DFT results

Crystal & Space group & Theory & Wavelength of the reflectance dip [nm] & Reflectance at the dip minimum [%] \\
\hline
LaYAuZn & P4mm & DFT (r2SCAN) & 530 & 52 \\
TaKSe$_{3}$ & P6$_{3}$mc, no. 186 & r2SCAN+rVV10 & 400 & 18 \\
La2Rh5Zn2Sn & P4/mbm & DFT (r2SCAN) & 440 & 43 \\
BiAm$_{2}$ & I4/mmm, no. 139 & r2SCAN+rVV10 & 670 & 33 \\
CuMgBa & P$\bar{6}$2m, no. 189 & DFT (r2SCAN) & 400 & 43 \\
Zr2TiRh5 & Pbam & DFT (r2SCAN) & 480 & 50 \\
TiHfAs$_{2}$ & P6$_{3}$mc, no. 186 & DFT (r2SCAN) & 450 & 39 \\
InCu$_{3}$Te$_{4}$ & P$\bar{4}$m2, no. 115 & r2SCAN+rVV10 & 460 & 19 \\